zinc-blende GaAs (F-43m), Be on Ga's site next to Te on As's site, charge 0, C3v symmetry by DFT (r2SCAN) -> Be–As separation averaged over 3 neighbours of the defect's beryllium atom (64-site supercell, single-k-point sampling) 2.266 Å, total spin magnetic moment 0 Bohr magnetons
clean a-Al2O3 slab, C atom (in C5H7O2; bonded to 3 H and C; one of 2 alike) of reacted acetylacetone (enol) (split into C5H7O2 (on Al) and H (on O)), adsorbed at a surface density of 0.90 × 10¹⁴ per cm² by r²SCAN ΔSCF on r²SCAN+rVV10 geometries (remark: one small patch, and a learned potential made the glass; other products may be lower) -> BE(C 1s) relative to E_vac of the surface prior to adsorption (single-line experimental calibration) 291.26 eV
gaseous Ga(NMe2), name: (dimethylamido)gallium by G0W0@ωB97X-D3(BJ)//ωB97X-D3(BJ) (remark: not checked against measurements) -> binding energy of the occupied level numbered 2 from the HOMO, degenerate sets counted once 8.7 eV, binding energy of the occupied level numbered 3 from the HOMO, degenerate sets counted once 12.7 eV, binding energy of the occupied level numbered 4 from the HOMO, degenerate sets counted once 13.0 eV, binding energy of the occupied level numbered 5 from the HOMO, degenerate sets counted once 13.8 eV, binding energy of the occupied level numbered 6 from the HOMO, degenerate sets counted once 15.0 eV, binding energy of the occupied level numbered 7 from the HOMO, degenerate sets counted once 15.3 eV
α-OSn (P4/nmm, #129), yttrium-yttrium pair (Y_{Sn}–Y_{Sn}), defect charge of 0 by DFT (r2SCAN) -> Bader charge of one Sn atom 5.2 Å from the defect center 0.94 e
amorphous In-Ga-Zn-O (In:Ga:Zn = 2:1:2), O atom (bonded to 1 In, 1 Ga and 2 Zn at 1.89 to 2.36 Å), quenched sample no. 5, free of defects by LAK on r²SCAN geometries (remark: such values missed their lab check; a learned potential made the glass) -> oxygen-17 quadrupolar coupling C_Q 2.77 MHz
AlN(0001) surface with F at three-quarter coverage with respect to the top Al layer, recoil ejection of F from the surface, F atom 0.49 Å below the topmost atom, with 2 F-Al bonds to the surface, recoil along the outward surface normal, 1.00 nm² cell, 0 K by RPBE on r²SCAN geometries (remark: not checked against measurements) -> vertical dissociation energy for removing a neutral fluorine atom at fixed geometry 6.68 eV
the gas-phase abstraction Ga(C2H5)3 + Cl → Ga(CH3CH)(C2H5)2 + HCl by PW6B95-D3(BJ)//ωB97X-D3(BJ) (remark: the same calculation in ωB97M-V missed its lab check on activation energies; the saddle lies below the separated products) -> activation enthalpy at 298 K relative to the separated reactants on the doublet surface -64.5 kJ/mol
reaction Al(Cp)* → Al* + (Cp)* on Al/Cu-terminated θ-CuAl2(101) by harmonic transition-state theory on rev-vdW-DF2 (remark: this method missed its lab check on barriers) -> log10(k_f/s⁻¹) at 200 °C 7.2, log10(k_f/s⁻¹) at 300 °C 8.1, log10(k_f/s⁻¹) at 400 °C 8.7, log10 of the site-normalized backward rate constant in s⁻¹ at unit coverages, 300 °C 9.5, log10 of the probability of reaction per surface impingement from the gas at 300 °C 0.0
CH3CCH* → CH2CCH* + H* on the Mo/Si-terminated (110) surface of tetragonal MoSi2 by harmonic transition-state theory on RPBE//rev-vdW-DF2 -> log10(k_f/s⁻¹) at 200 °C 2.5, log10(k_f/s⁻¹) at 300 °C 4.4, log10(k_f/s⁻¹) at 400 °C 5.6, log10 of the site-normalized backward rate constant in s⁻¹ at unit coverages, 300 °C 9.6, log10 of the probability of reaction per surface impingement from the gas at 300 °C 0.0
aqueous-phase hydrolysis of the Ge-Si linkage by H3O⁺ in the GeH3-SiH3 cluster representing SiGe, 3 extra explicit H2O, [etchant] = 1 M, direct route, no adduct by B3LYP-D4/C-PCM (remark: this method missed its lab check; ωB97M-V's barriers for Ge and SiGe are far above those from measured etch rates) -> Gibbs free energy increase at 25 °C between the two points that define the ωB97M-V barrier 206.2 kJ/mol
Ti-N scission by HCl at an oxidized Ti nitride surface (aqueous, cluster model TiF3-NH2), route starting with metal binding of the new group, in 1 M pre-associated etchant with 3 extra explicit solvent waters by ωB97M-V/C-PCM//B3LYP-D4 (remark: this method missed its lab check; the change with temperature is unreliable; the metal has fewer neighbors than in many solids, so may react far more easily than its film; the metal may hold too few waters; ωB97M-V's barriers on metals are below measured ones) -> lg(k/s⁻¹) per bond from Eyring theory at 80 °C and c(preassociated etchant) = 1 mol/L 3.2
Ge (Fd-3m, #227), interstitial cobalt atom at a 90° Shockley partial dislocation, Burgers vector 1/6⟨112⟩, line along ⟨110⟩, glide plane (111), core structure: glide set, with the double-period reconstruction, one defect per 16.1 Å of line by DFT (r2SCAN) (remark: this method missed its lab check in Si) -> E_b to the dislocation (E_b > 0 attractive), E_F − E_VBM = 0.02 eV 0.44 eV, E_b to the dislocation (E_b > 0 attractive), E_F − E_VBM = 0.24 eV 0.66 eV
Co (Fm-3m, #225), under (111)[-1-12] shear, all other stress components relaxed by DFT (PBEsol) (remark: past the first instability in PBEsol) -> net magnetic moment of the 1-atom cell under a shear strain of 17.5% 1.63 Bohr magnetons, net magnetic moment of the 1-atom cell under a shear strain of 21% 1.65 Bohr magnetons, net magnetic moment of the 1-atom cell under a shear strain of 24.5% 1.68 Bohr magnetons, net magnetic moment of the 1-atom cell under a shear strain of 28% 1.71 Bohr magnetons, net magnetic moment of the 1-atom cell under a shear strain of 31.5% 1.72 Bohr magnetons
α-Ga2O3 (R-3c, #167), aluminum in an interstitial position (Al_{i}), charge state +3, free-carrier scattering neglected, defect concentration 1 × 10²⁰ cm⁻³, directionally averaged by r²SCAN + T-matrix and Boltzmann transport (remark: this method missed its lab check on dopants that give free carriers; the defect's scattering is probably a little low) -> lattice thermal conductivity κ_L at 200 K 18.0 W/m-K, lattice thermal conductivity κ_L at 400 K 9.40 W/m-K, lattice thermal conductivity κ_L at 600 K 6.55 W/m-K
•N≡Ga3 dangling bond with an added F, near the interface of Si3N4 on polar-face GaN, N-face GaN(000-1)/Si3N4, interface no. 2, 1.0 Å on the GaN side by hybrid DFT (HSE06) (remark: one site in one model; a lower structure may be missing; the passivant doesn't stay bonded at the defect; the defect moves or rebonds away from this site; its depth differs with its charge; this method missed its lab check) -> ε(-1/-2) − E_VBM, GaN 1.87 eV
vitreous As2Se3, reaction As-As + HF → As-F + H-As of one molecule with one As-As bond, at one 2.55 Å bond picked for a low transition state, with the attacked As bonded to 2 Se and 1 As, and the leaving As to 2 Se and 1 As at angles of 101° and 103° to the bond, before the molecule comes by r²SCAN+rVV10 (remark: a learned potential made the glass) -> Bader charge on As at the site of attack 0.38 e, q_Bader(leaving As) 0.30 e
hydroxylated (0001) surface of hexagonal La2O3 with 10.0 OH groups per nm², reaction O-ZrCl3* + H2O → O-ZrCl2(OH)* + HCl (co-reactant's ligand exchange; following O-H* + ZrCl4 → O-ZrCl3* + HCl; the grafted Zr is bonded to one O and two OH of the surface), 1.20 nm² supercell by transition-state theory on RPBE//r²SCAN+rVV10 (remark: r2SCAN+rVV10 missed its lab check on barriers; the barrier may be largely the molecule's release from another site) -> log₁₀ of the first-order rate constant for reaction from the adsorbed state, in s⁻¹, at 400 °C 7.5
monoclinic HfO2, yttrium-vacancy pair (Y_{Hf}–V_{O}), O site with Hf coordination number 3 and average bond distance 2.08 Å, supercell moment 0 μB for charge +1, 1 μB for charge 0, metastable atomic arrangement for charge 0 by hybrid DFT (HSE06) -> (+/0) thermodynamic transition level above the valence band edge 3.93 eV, (+/0) thermodynamic transition level below the conduction band edge 1.79 eV
C on Si's site near the interface of nitrided SiO2 on the polar faces of 4H-SiC, 0.7 Å into the 4H-SiC from interface 1, the Si face, (0001), of 4H-SiC against nitrided SiO2, at a site bonded to 3 C + 1 N by hybrid DFT (HSE06) (remark: one site in one model; a metastable level; this method missed its lab check) -> -1/-2 trap level above the valence band edge of amorphous SiO2 5.67 eV, E_c − E(-1/-2), amorphous SiO2 1.81 eV
initially bare Mo(110), then modified (added Cl: 7.2 per nm²), recoil ejection of MoCl from the surface, kick along the outward normal to the group MoCl as a whole with ligands that it shared with its neighbours, which has 10 Mo-Mo, 1 Mo-Cl and 2 Cl-Mo bonds to the surface and whose Mo lies 1.90 Å below the highest atom, 0.84 nm² cell at 0 K, one trajectory after a recoil of 10.42 eV by r²SCAN molecular dynamics -> instantaneous restoring force experienced by the MoCl moiety at time 148.44 fs 1.35 eV/Å, instantaneous restoring force experienced by the MoCl moiety at time 197.56 fs 0.63 eV/Å, instantaneous restoring force experienced by the MoCl moiety at time 255.61 fs 0.32 eV/Å
zincblende Si0.5Ge0.5 (F-43m, #216), silver at the silicon position (Ag_{Si}), an ordered alloy, charge -1, spin 1, about C3v symmetry, nucleus: Ge with 4 Si at 2.39 to 2.40 Å, 6.12 Å from the atom with the most spin, mean of 3 alike by hybrid DFT (HSE06) (remark: the ground state is unsure; the isotropic part lacks core polarization) -> ⁷³Ge Fermi contact hyperfine interaction -3.25 MHz, ⁷³Ge axial hyperfine parameter b (defined by A∥ = a + 2b) -0.65 MHz
an adatom of Br on free-standing monolayer 2H-MoSe2 by hybrid DFT (HSE06) (remark: such values missed their lab check) -> (0/-) thermodynamic transition level above the valence band edge 1.05 eV, (0/-) thermodynamic transition level below the conduction band edge 0.92 eV, absolute (0/-1) transition level (vacuum level = 0) -4.67 eV
one Cd atom on free-standing monolayer InSe with one Se vacancy in the upper face, where it lands from below by r²SCAN+rVV10 -> Q_B(Cd) 0.07 e, Hirshfeld spin moment of Cd 0.00 Bohr magnetons, net spin moment 0.0 Bohr magnetons, shortest Cd–Se interatomic distance 3.56 Å
the reaction PH* → H* + P* on Al/Cu-terminated η2-CuAl(001) (axes b < c < a) by RPBE//rev-vdW-DF2 -> barrier height from the adsorbed reactant to the transition state 0.59 eV